Computed values

Compound; Space group; Functional; ω_p [eV]; Root-mean-square Fermi velocity [×10⁵ m/s]; Figure of merit ρ_0λ [×10⁻¹⁶ Ω m²]; Minimum plasma frequency [eV]; Drude plasma energy (maximum over directions) [eV]; Best-axis ρλ [×10⁻¹⁶ Ω m²]
La1 Mn1 O1 Se2; C2/m, no. 12; r2SCAN; 2.00; 3.36; 48.6; 1.80; 2.14; 45.5
C1 Se2 Ta2; R-3m, no. 166; r2SCAN+rVV10; 3.32; 6.61; 30.9; 1.15; 3.98; 21.5
Bi1 Mn1 Pt5; P4/mmm, no. 123; r2SCAN; 4.59; 5.52; 14.7; 4.53; 4.70; 14.4
CuSbSe3; Cmc21; r2SCAN+rVV10; 2.32; 2.62; 26.2; 1.53; 2.70; 20.4